Simulation summary

| compound | space group | system | theory | remark | result |
|---|---|---|---|---|---|
| Sn4HfGe3N8 | #6 | - | DFT-LDA | - | hole mass (harmonic mean over directions) 0.503 m_e; energy of mixing from SnGeN2 and SnHfN2 in the Ima2 structure 2.099 meV/atom |
| (100) HfZrC surface | #31 | 6.6 Å thick film | r2SCAN meta-GGA | doubtful: it includes the strain energy of another functional's geometry | surface energy 2.6 J/m2 |